Ca5Ge2P in I4/mcm; r2SCAN; nearest-neighbour spacing d(Ge–Ge) 2.58 Å; Ca–Ge nearest-neighbor distance 3.05 Å; Ca–P nearest-neighbor distance 3.20 Å
MgZr2C in R3m; r2SCAN; Zr–C nearest-neighbor distance 2.28 Å; nearest-neighbour spacing d(Mg–Mg) 3.33 Å
Sr2La3Ti2O10 in Pm, monoclinic; r2SCAN+U; Ti–O nearest-neighbor distance 1.89 Å; La–O nearest-neighbor distance 2.28 Å; Sr–O nearest-neighbor distance 2.48 Å
Ba3AlO4 in Pnma; r2SCAN; Al–O nearest-neighbor distance 1.76 Å; Ba–O nearest-neighbor distance 2.62 Å
AcNiIrO6 in P312, trigonal; r2SCAN+U; Ir–O nearest-neighbor distance 1.92 Å; Ni–O nearest-neighbor distance 1.96 Å; Ac–O nearest-neighbor distance 2.51 Å
Cs2AcPu3O12 in P-1, triclinic; r2SCAN; Pu–O nearest-neighbor distance 1.80 Å; Ac–O nearest-neighbor distance 2.64 Å; Cs–O nearest-neighbor distance 2.92 Å
Sr6Bi2P in P21/c, monoclinic; r2SCAN+rVV10; Sr–P nearest-neighbor distance 2.93 Å; Sr–Bi nearest-neighbor distance 3.37 Å
Ba7TeSe5 in Cmcm, orthorhombic; r2SCAN+rVV10; Ba–Se nearest-neighbor distance 3.18 Å; Ba–Te nearest-neighbor distance 3.53 Å
Fr2YbAgF6 in Fm-3m, cubic; r2SCAN; Yb–F nearest-neighbor distance 2.15 Å; Ag–F nearest-neighbor distance 2.47 Å; Fr–F nearest-neighbor distance 3.27 Å
Ba5AuI5 in C2/m, monoclinic; r2SCAN+rVV10; Ba–Au nearest-neighbor distance 3.17 Å; Ba–I nearest-neighbor distance 3.46 Å
Cs2N2F in C2/m, monoclinic; r2SCAN+rVV10; nearest-neighbour spacing d(N–N) 1.16 Å; Cs–F nearest-neighbor distance 2.96 Å
Cs2Hg2NiBr8 in C2/m, monoclinic; r2SCAN+U+rVV10; Hg–Br nearest-neighbor distance 2.47 Å; Ni–Br nearest-neighbor distance 2.50 Å; Cs–Br nearest-neighbor distance 3.54 Å
Ca2FeMoO6 in P21/c, monoclinic; r2SCAN+U; Mo–O nearest-neighbor distance 1.91 Å; Fe–O nearest-neighbor distance 2.00 Å; Ca–O nearest-neighbor distance 2.32 Å
Ag2RhV2Se6 in P-1, triclinic; r2SCAN; V–Se nearest-neighbor distance 2.38 Å; Ag–Se nearest-neighbor distance 2.48 Å; Rh–Se nearest-neighbor distance 2.48 Å
CrMnFeGe in I-4m2, tetragonal; r2SCAN; Cr–Fe nearest-neighbor distance 2.67 Å; Cr–Mn nearest-neighbor distance 2.67 Å; Mn–Ge nearest-neighbor distance 2.67 Å
NiAuI4 in C2/m, monoclinic; r2SCAN+U+rVV10; Ni–I nearest-neighbor distance 2.73 Å; Au–I nearest-neighbor distance 2.77 Å
(O2)RhF5 in C2/m; r2SCAN+rVV10; nearest-neighbour spacing d(O–O) 1.17 Å; Rh–F nearest-neighbor distance 1.86 Å
C6H3ClN3S2Se2 in P212121; r2SCAN+rVV10; C–H nearest-neighbor distance 1.09 Å; C–N nearest-neighbor distance 1.31 Å; nearest-neighbour spacing d(C–C) 1.38 Å; N–S nearest-neighbor distance 1.65 Å; C–Cl nearest-neighbor distance 1.72 Å; C–Se nearest-neighbor distance 1.87 Å
Cs6AlS4 in P63mc, hexagonal; r2SCAN+rVV10; Al–S nearest-neighbor distance 2.29 Å; Cs–S nearest-neighbor distance 3.48 Å
La2AlGe in Amm2, orthorhombic; r2SCAN; Al–Ge nearest-neighbor distance 2.62 Å; La–Ge nearest-neighbor distance 3.23 Å; La–Al nearest-neighbor distance 3.24 Å
Sr3AlGe2 in Pnma, orthorhombic; r2SCAN; Al–Ge nearest-neighbor distance 2.58 Å; Sr–Al nearest-neighbor distance 3.18 Å; Sr–Ge nearest-neighbor distance 3.21 Å
Sr4PS2 in Cmcm, orthorhombic; r2SCAN+rVV10; Sr–S nearest-neighbor distance 2.92 Å; Sr–P nearest-neighbor distance 3.07 Å
CaIn2PaTe4 in P2/m, monoclinic; r2SCAN+rVV10; Pa–Te nearest-neighbor distance 3.06 Å; Ca–Te nearest-neighbor distance 3.18 Å; In–Te nearest-neighbor distance 3.33 Å
AgFeO4 in P-1, triclinic; r2SCAN+U; nearest-neighbour spacing d(O–O) 1.26 Å; Fe–O nearest-neighbor distance 1.81 Å; Ag–O nearest-neighbor distance 2.06 Å